First-principles data

Compound	Space group	System	Theory	Shortest Rh–Se bond length, q = -1 [Å]	Magnitude of the Rh displacement from its lattice site for defect charge -1 [Å]
cubic MgZn7Se8	#216	Rh_Zn, ordered alloy, Wyckoff position 4b, coordinated by 4 Se at an average distance of 2.47 Å	r2SCAN	2.54	0.18